Simulation summary

Within HSE06 with spin-orbit coupling where it matters, at 300 K, oldhamite (CaS) (carriers: holes) is found to have a density-of-states mass of the holes in HSE06 of 1.19 mₑ.
tetragonal MgGa₂Te₄ (space group I4̄) was studied in HSE06 with spin-orbit coupling where it matters, at 300 K, where its density-of-states mass of the holes in HSE06 equals 1.13 mₑ.
Within HSE06 with spin-orbit coupling where it matters, at 300 K, orthorhombic ordered Ga₀.₅Al₀.₅P (space group Pna2₁) (carriers: holes) is found to have a density-of-states mass of the holes in HSE06 of 0.75 mₑ.
Within HSE06 with spin-orbit coupling where it matters, at 300 K, Cu2Al2Te3Se (space group P2221) is found to have a density-of-states mass of the holes in HSE06 of 0.54 mₑ.
Al3Si2As3 (space group Pmn21) (carriers: holes) was studied in HSE06 with spin-orbit coupling where it matters, at 300 K, where its density-of-states mass of the holes in HSE06 equals 0.81 mₑ.
monoclinic ZnInAl₄As₅Te (space group Pc) was studied in HSE06 with spin-orbit coupling where it matters, at 300 K, where its density-of-states mass of the holes in HSE06 equals 0.69 mₑ.
Within HSE06 with spin-orbit coupling where it matters, at 300 K, alpha′-Ga₂S₃ (space group Cc) (carriers: holes) is found to have a density-of-states mass of the holes in HSE06 of 2.75 mₑ.
SrMgSbCl (space group R-3m) was studied in HSE06 with spin-orbit coupling where it matters, at 300 K, where its density-of-states mass of the holes in HSE06 equals 0.95 mₑ.
cubic ordered Cd₀.₁₂₅Zn₀.₈₇₅Se (space group F4̄3m) was studied in HSE06 with spin-orbit coupling where it matters, at 300 K, where its density-of-states mass of the holes in HSE06 equals 1.09 mₑ.
tetragonal MgIn₂Se₄ (space group I4̄) was studied in HSE06 with spin-orbit coupling where it matters, at 300 K, where its density-of-states mass of the holes in HSE06 equals 1.61 mₑ.
tetragonal Mg₂ZnBeTe₄ (space group I4̄2m) was studied in HSE06 with spin-orbit coupling where it matters, at 300 K, where its density-of-states mass of the holes in HSE06 equals 0.59 mₑ.
monoclinic BaAgCuGeS₄ (space group C2) (carriers: holes) was studied in HSE06 with spin-orbit coupling where it matters, at 300 K, where its density-of-states mass of the holes in HSE06 equals 0.63 mₑ.